Computed values

wurtzite CdTe [P63mc], +0.75% biaxial strain in the (11-20) plane
functional: PET-OMat-S (machine-learned potential)
elastic strain energy: 0.683 meV per atom
mean in-plane stress (negative in compression): 0.400 GPa

sulfur(IV) oxide (SO₂) [P2₁2₁2₁], shear strain of +1.5% between the [001] and [010] directions
functional: PET-MAD-S 1.6+D3(BJ) (machine-learned potential)
elastic strain energy: 0.135 meV per atom
τ: 0.150 GPa

Al₂InNAs₂ [P3m1], +3% biaxial strain parallel to (0001), zero out-of-plane strain
functional: DFT (PBEsol)
elastic strain energy: 20.09 meV per atom
mean in-plane stress (negative in compression): 5.115 GPa

BeBa₂N₂ [I4/mmm], uniaxially strained by +1.5% along [100], zero transverse strain
functional: MACE-MPA-0 (machine-learned potential)
elastic strain energy: 1.200 meV per atom
axial stress under uniaxial loading (tensile positive): 1.214 GPa

L12 AgPt₃ [Pm3̄m], +2.4% biaxial strain parallel to (001), zero out-of-plane strain
functional: SevenNet-l3i5 (machine-learned potential)
elastic strain energy: 21.56 meV per atom
mean in-plane stress (negative in compression): 8.274 GPa

CuPt-ordered InGaP2 [R3m], +3% biaxial strain in the (10-10) plane, other dimensions held
functional: BEEF-vdW
elastic strain energy: 19.21 meV per atom
mean in-plane stress (negative in compression): 4.090 GPa

beta1-AlCu₃ [Fm3̄m], ε_[001] = -1%, uniaxial
functional: DFT (PBEsol)
remark: doubtful: the k-mesh, or the interpolation on it, may be too coarse
elastic strain energy: 0.311 meV per atom
axial stress under uniaxial loading (tensile positive): -0.450 GPa

Sc3S2 [R-3m], +6.75% shear strain between [11-20] and [0001]
functional: PET-OMat-S (machine-learned potential)
elastic strain energy: 14.07 meV per atom
τ: 3.322 GPa

NbZrN₂ [P4/mmm], shear strain of +2.25% between the [110] and [001] directions
functional: SevenNet-0 (machine-learned potential)
elastic strain energy: 0.632 meV per atom
τ: 0.772 GPa

15R-carborundum, (112̄0)-plane biaxial strain: +0.8%
functional: Tersoff (force field)
elastic strain energy: 2.283 meV per atom
mean in-plane stress (negative in compression): 4.469 GPa

CsCl-type PdMn, +2.4% biaxial strain parallel to (001), zero out-of-plane strain
functional: MACE-MPA-0 (machine-learned potential)
remark: not the ground state
elastic strain energy: 15.11 meV per atom
mean in-plane stress (negative in compression): 6.191 GPa

CdCa₄Ba [P4/mmm], (001)-plane biaxial strain: +3%
functional: AM05
remark: doubtful
elastic strain energy: 3.914 meV per atom

AlGaHgS₃Se [P1], -3% biaxial strain parallel to (010), zero out-of-plane strain
functional: DFT-LDA
elastic strain energy: 15.42 meV per atom
mean in-plane stress (negative in compression): -3.874 GPa

cristobalite-type BAsO4 [I-4], -1.2% biaxial strain in the (110) plane
functional: PET-MAD-S 1.6 (machine-learned potential)
elastic strain energy: 1.369 meV per atom
mean in-plane stress (negative in compression): -1.627 GPa

InCdPSe [R3m], ε_[0001] = -4.5%, uniaxial
functional: DFT (r2SCAN)
elastic strain energy: 15.27 meV per atom
axial stress under uniaxial loading (tensile positive): -3.810 GPa

Sn₃CuBa [I4mm], (100)-plane biaxial strain: -1%
functional: MACE-MPA-0 (machine-learned potential)
elastic strain energy: 0.889 meV per atom
mean in-plane stress (negative in compression): -0.526 GPa

GaMg₂PN₄ [Pmn2₁], (001)-plane biaxial strain: -1.6%
functional: PET-OMat-S (machine-learned potential)
elastic strain energy: 6.220 meV per atom
mean in-plane stress (negative in compression): -5.668 GPa

In3AlNP3 [Cm], +1.8% shear strain between [001] and [010]
functional: DFT (PBEsol)
elastic strain energy: 0.819 meV per atom
τ: 0.699 GPa

alpha-germanium monotelluride, shear strain of +5.4% between the [112̄0] and [11̄00] directions
functional: AM05
elastic strain energy: 9.805 meV per atom
τ: 2.090 GPa

NbTaIn₂O₈ [P2], (010)-plane biaxial strain: -0.75%
functional: DFT (PBEsol)
elastic strain energy: 1.184 meV per atom
mean in-plane stress (negative in compression): -2.100 GPa

Al₂Cu₂SeS₃ [C2], ε_[010] = +2%, uniaxial
functional: SOGGA
elastic strain energy: 1.323 meV per atom
axial stress under uniaxial loading (tensile positive): 1.181 GPa

LaBaTe₂ [R3̄m], (0001)-plane biaxial strain: -1%
functional: SevenNet-0 (machine-learned potential)
elastic strain energy: 0.927 meV per atom
mean in-plane stress (negative in compression): -0.380 GPa

Bi₃AgS₆ [P1̄], ε_[010] = +1.6%, uniaxial
functional: PET-OMat-S (machine-learned potential)
elastic strain energy: 1.165 meV per atom
axial stress under uniaxial loading (tensile positive): 0.946 GPa

NiScLiSi [F4̄3m], (001)-plane biaxial strain: -1.2%
functional: PET-OMat-S (machine-learned potential)
elastic strain energy: 2.651 meV per atom
mean in-plane stress (negative in compression): -2.719 GPa

SiGe [P4₃22], ε_[001] = +1.2%, uniaxial
functional: Tersoff (force field)
elastic strain energy: 1.022 meV per atom
axial stress under uniaxial loading (tensile positive): 1.290 GPa

PtNiNb [C2/c], (001)-plane biaxial strain: +4.5%
functional: PET-MAD-S 1.6 (machine-learned potential)
elastic strain energy: 66.08 meV per atom
mean in-plane stress (negative in compression): 14.54 GPa

ZnMgO₂ [P4̄m2], (001)-plane biaxial strain: -2%
functional: PET-OMat-S (machine-learned potential)
elastic strain energy: 3.736 meV per atom
mean in-plane stress (negative in compression): -2.482 GPa

PdCaF₆ [Fm3̄m], (111)-plane biaxial strain: +1%
functional: DFT (PBEsol)
elastic strain energy: 0.454 meV per atom
mean in-plane stress (negative in compression): 0.413 GPa

SnCuZr [P6₃mc], (0001)-plane biaxial strain: +0.5%
functional: PET-OMAD-S (machine-learned potential)
elastic strain energy: 0.650 meV per atom
mean in-plane stress (negative in compression): 1.134 GPa

AlAuS₂ [P2/c], ε_[001] = +2.25%, uniaxial
functional: WC
elastic strain energy: 3.102 meV per atom
axial stress under uniaxial loading (tensile positive): 2.424 GPa

Cu3Sn [P63/mmc], +1.5% biaxial strain in the (11-20) plane
functional: DFT (PBEsol)
elastic strain energy: 2.523 meV per atom
mean in-plane stress (negative in compression): 2.014 GPa

tantalum monophosphide (TaP) [I4₁md], uniaxially strained by -2.4% along [110], zero transverse strain
functional: DFT (r2SCAN)
elastic strain energy: 14.29 meV per atom
axial stress under uniaxial loading (tensile positive): -12.47 GPa